Task: estimate the r2SCAN result for HfNbMo4 (space group Cmmm).
Answer: mean atoms-in-molecules (AIM) charge on Hf 1.15 e, mean atoms-in-molecules (AIM) charge on Nb 0.51 e and mean atoms-in-molecules (AIM) charge on Mo -0.42 e